Simulation summary

bare AlN(10-10), C atom (in C4H13N2Si; bonded to 3 H and N; one of 4 alike) of reacted SiH(NMe2)3 (split into C4H13N2Si (on Al and N) and C2H6N (on Al)), coverage 1.08 per nm² | r²SCAN ΔSCF on r²SCAN+rVV10 geometries (remark: its lab check passed, but had no case like this; other products may be lower) | C 1s core-level binding energy (CLBE, from the surface's pre-adsorption vacuum level, aligned to one measured peak) 290.90 eV
quartz (silica) (P3₂21), carbon–arsenic defect pair (CSi–AsSi), charge +1, atom: As with 4 O at 1.62 to 1.72 Å, part of the defect | r²SCAN ΔSCF (remark: such values missed their lab check) | As 3d core-level binding energy shift relative to substitutional As on the Si site in charge state +1 -1.54 eV | initial-state component of the As 3d XPS chemical shift, referenced to arsenic substituting for silicon in the +1 charge state -1.62 eV | core-hole screening contribution to the As 3d binding-energy shift with respect to substitutional As_Si with charge +1 0.08 eV